Within r2SCAN+rVV10 with HSE06 band edges, Ag(100) [Fm$\bar{3}$m] on top of Li$_2$AgSb(100) [F$\bar{4}$3m] (remark: this method failed a lab check: a barrier's change between two metals on one substrate) is found to have an electron barrier of 1.01 eV and a hole barrier of -0.344 eV.